- BaMn2Al2 in I4/mmm: DFT (PBEsol) (remark: without LO-TO splitting) highest optical phonon frequency at Γ 275 cm⁻¹
- Na2BePbP2 in P3m1, trigonal: SevenNet-l3i5 (machine-learned potential) compression modulus 36 GPa
- Ga4SnSb2Te in Fmm2, orthorhombic, I-42m ordered phase: DFT (PBEsol) calculated E_gap 0.00 eV
- TiGeO4 in C2/m, monoclinic, ordering with C2/m symmetry, 25% of pairs unlike: HSE06 hybrid DFT median optical transition energy 8.954 eV
- ordered Ga0.625Al0.375As in Cm, monoclinic, at a pressure of 4 GPa: PBE0@PBE calculated direct gap Eg,dir 2.450 eV
- CrB-type NbB in Cmcm, orthorhombic: r2SCAN-L DOS near EF (about ±0.2 eV) 0.245 states/eV per atom, average vF 5.756 10⁵ m/s
- RbAgC2 in P4_2/mmc, tetragonal: r2SCAN+rVV10 (remark: doubtful: it relaxed to a cell whose proportions differ from the given one's by over 8%) CBM effective mass 0.38 m_0
- Mg3CrN4 in C2/m, monoclinic: DFT (PBEsol) calculated E_gap 1.05 eV
- Sr2ZrSnO6 in P4/mmm, tetragonal: MS1 median optical transition energy 9.109 eV
- ordered Hf0.75Ti0.25O2 in Pmmm, orthorhombic, at a pressure of 3 GPa: r2SCAN meta-GGA longest Ti–X distance (X = first-shell neighbor) 2.128 Å, relative change in volume ΔV/V0 -1.061 %
- SbCl5 in P21/c, at 2 GPa: HISS (remark: doubtful) CBM effective mass 2.37 m_0
- Sr2Ta2O7 in Cmc21, +3% biaxial strain in the (001) plane, other dimensions held: DFT (PBEsol) strain energy 24.64 meV/atom, average of the two in-plane principal stresses (tension taken as positive) 9.287 GPa
- Li3NbO4 in I-42m, tetragonal: HSE06 hybrid DFT formation energy -2.48 eV/atom
- MnRhNiAl in Pmmm, orthorhombic: SevenNet-0 (machine-learned potential) (remark: doubtful: it relaxed to a cell whose proportions differ from the given one's by over 8%) lowest optical-branch frequency at the BZ center (negative for an imaginary mode) 108.2 cm⁻¹
- Ti5VAlC3 in R3m, +1% uniaxial strain along [0001], other dimensions held: r2SCAN meta-GGA DOS near EF (about ±0.2 eV) 0.496 states/eV per atom, degree of spin polarisation around EF 44.98 %, largest local magnetic moment (spin contribution) 1.338 Bohr magnetons
- RuAgF6 in R-3, rhombohedral, +2.4% uniaxial deformation along [0001]: r2SCAN meta-GGA average volume per atom 14.5 Å³/atom
- C3H6NSb in C2/c, monoclinic, at a pressure of 1 GPa: rVV10 calculated direct gap Eg,dir 3.327 eV
- Rb2MgCl2Br2 in I4/mmm, tetragonal: optPBE-vdW directionally averaged hole effective mass (harmonic mean) 1.939 m_0, modulus of rigidity (Hill average) 9.68 GPa, Young's modulus (Voigt–Reuss–Hill average) 25.36 GPa, elastic tensor component C11 41.54 GPa, elastic tensor component C12 14.97 GPa
- MgVN2 in R-3m, rhombohedral, FM state: r2SCAN meta-GGA (remark: doubtful) formation energy -1.17 eV/atom
- In3Al3As4P2 in Cm, monoclinic, at a pressure of 1.5 GPa: r2SCAN meta-GGA average volume per atom 24.1 Å³/atom
- Ba2CdO3 in Pnma: MACE-MPA-0 (machine-learned potential) compression modulus 70 GPa
- Ca2Ni2O5 in P4/mmm, +1.2% biaxial strain in the (110) plane: DFT (PBEsol) average volume per atom 11.1 Å³/atom
- CaIn2CdCl6 in R3: PET-OMAD-S (machine-learned potential) modulus of rigidity (Hill average) 7.47 GPa, Young's modulus (Voigt–Reuss–Hill average) 20.46 GPa, elastic tensor component C11 43.44 GPa, elastic tensor component C12 31.82 GPa, elastic tensor component C13 19.77 GPa, elastic tensor component C33 25.15 GPa
- MoCo2Cu in I4/mmm, tetragonal: r2SCAN meta-GGA (remark: doubtful: it includes the strain energy of another functional's geometry) formation energy 0.20 eV/atom
- ScPt2Co in P4/mmm, tetragonal: vdW-DF2 formation energy -0.80 eV/atom
- LaY2ScP4 in Imma, orthorhombic, (001) in-plane biaxial strain of -1.5%: SOGGA11 strain energy 5.908 meV/atom, average of the two in-plane principal stresses (tension taken as positive) -2.577 GPa
- PdTe2 in P-3m1, -1.5% biaxial strain in the (10-10) plane: r2SCAN+SOC DOS near EF (about ±0.2 eV) 0.481 states/eV per atom, average vF 6.065 10⁵ m/s, strain energy 3.024 meV/atom, average of the two in-plane principal stresses (tension taken as positive) -1.279 GPa
- Li6Cu2In in Immm, orthorhombic, at the lattice parameters of Cu2Au6In: HSE06 hybrid DFT calculated E_gap 0.00 eV
- PbGe9 in I-4m2, tetragonal: HSE06 hybrid DFT calculated E_gap 0.00 eV
- TiMo2Co in Imm2, orthorhombic, ↑↑↓↓ spin order: DFT-LDA magnetic moment 0.00 μB per atom
- CoNi3Si4 in Pmc2_1, orthorhombic, (001) in-plane biaxial strain of -3%: SevenNet-l3i5 (machine-learned potential) average volume per atom 11.8 Å³/atom
- Ba2LaTaO6 in R-3, +1.5% uniaxial strain along [1-100]: GW (G0W0@PBE) calculated direct gap Eg,dir 5.084 eV